First-principles data

1. third transition state in the aqueous cleavage of the Si-H bond of SiH(SiH3)2-H (a cluster model of silicon) by OH⁻, 2 further explicit waters, etchant at 1 mol/L, associative path; at this point: H transfer: ωB97M-V/SMD//B3LYP-D4 intrinsic atomic orbital charge on the central Si 0.72 e, intrinsic atomic orbital charge on the leaving H -0.42 e
2. the second transition state in the aqueous cleavage of the Si-Si bond of Si(GeH3)2(OH)-SiH3 (a cluster model of SiGe) by water, 3 further explicit waters, in pure water, direct path with no adduct; at this point: H transfer: ωB97M-V/SMD//B3LYP-D4 intrinsic atomic orbital charge on the central Si 1.13 e, intrinsic atomic orbital charge on the leaving Si -0.07 e
3. the third transition state in the aqueous cleavage of the Si-Ge bond of Si(GeH3)2(OH)-GeH3 (a cluster model of SiGe) by OH⁻, 3 further explicit waters, etchant at 1 mol/L, associative path; at this point: H transfer: ωB97M-V/SMD//B3LYP-D4 intrinsic atomic orbital charge on the central Si 1.13 e, intrinsic atomic orbital charge on the leaving Ge -0.11 e
4. second transition state in the aqueous cleavage of the Si-Si bond of SiH2(SiH3)-SiH3 (a cluster model of silicon) by NH3, 3 further explicit waters, etchant at 1 mol/L, direct path with no adduct; at this point: 2 H transfers: ωB97M-V/SMD//B3LYP-D4 intrinsic atomic orbital charge on the central Si 0.73 e, intrinsic atomic orbital charge on the leaving Si 0.01 e
5. third transition state in the aqueous cleavage of the Si-Si bond of SiH(OH)-SiH2 in the ring SiH(OH)(SiH2)3 (a cluster model of amorphous silicon) by OH⁻, 3 further explicit waters, etchant at 1 mol/L, associative path; at this point: 2 H transfers: ωB97M-V/SMD//B3LYP-D4 intrinsic atomic orbital charge on the central Si 1.24 e, intrinsic atomic orbital charge on the leaving Si -0.05 e
6. third transition state in the aqueous cleavage of the Si-Si bond of Si(AsH2)(SiH3)(OH)-SiH3 (a cluster model of silicon with arsenic) by OH⁻, 3 further explicit waters, etchant at 1 mol/L, associative path; at this point: H transfer: ωB97M-V/SMD//B3LYP-D4 intrinsic atomic orbital charge on the central Si 1.16 e, intrinsic atomic orbital charge on the leaving Si -0.06 e
7. third transition state in the aqueous oxidation of the Si-Sb bond of SiH2(OH)-SbH2 (a cluster model of antimony-doped silicon) by H2O2, 3 further explicit waters, etchant at 1 mol/L, multistep oxidation; at this point: Sb-O forms, O-O breaks and H transfer: ωB97M-V/SMD//B3LYP-D4 intrinsic atomic orbital charge on the central Si 1.38 e, intrinsic atomic orbital charge on the leaving Sb -0.43 e
8. third transition state for cleavage of the Si–Sn bond in the SiGeSn cluster model SiH2(OH)-SnH3 by OH⁻ in aqueous solution, 3 further explicit waters, etchant at 1 mol/L, associative path; at this point: H transfer: ωB97M-V/SMD//B3LYP-D4 intrinsic atomic orbital charge on the central Si 1.34 e, intrinsic atomic orbital charge on the leaving Sn 0.23 e
9. second intermediate in the aqueous cleavage of the Si-Ge bond of Si(OSiH3)2(GeH3)-GeH3 (a cluster model of SiGe under its native oxide) by HF, 3 further explicit waters, etchant at 1 mol/L, associative path; at this point: with the bond broken and a new group on the center: ωB97M-V/SMD//B3LYP-D4 intrinsic atomic orbital charge on the central Si 1.60 e, intrinsic atomic orbital charge on the leaving Ge -0.30 e, Si-F Wiberg bond order (new bond) 0.61
10. third transition state in the aqueous cleavage of the Si-Si bond of Si(OH)F-Si on an edge of a ten-atom cage cut from silicon and capped with H, as on a (100) face (a cluster model of silicon) by F⁻, 3 further explicit waters, etchant at 1 mol/L, associative path; at this point: H transfer: ωB97M-V/SMD//B3LYP-D4 intrinsic atomic orbital charge on the central Si 1.65 e, intrinsic atomic orbital charge on the leaving Si -0.25 e
11. third transition state in the aqueous cleavage of the Si-Ge bond of Si(OSiH3)3-GeH3 (a cluster model of SiGe under its native oxide) by water, 3 further explicit waters, in pure water, associative path; at this point: H transfer: ωB97M-V/SMD//B3LYP-D4 intrinsic atomic orbital charge on the central Si 1.95 e, intrinsic atomic orbital charge on the leaving Ge -0.18 e
12. the third intermediate in the aqueous cleavage of the Si-Ge bond of Si(GeH3)(OH)2-GeH3 (a cluster model of SiGe) by H2F3⁻, 3 further explicit waters, etchant at 1 mol/L, associative path; at this point: with the bond broken and a new group on the center: ωB97M-V/SMD//B3LYP-D4 intrinsic atomic orbital charge on the central Si 1.61 e, intrinsic atomic orbital charge on the leaving Ge -0.33 e, Si-F Wiberg bond order (new bond) 0.60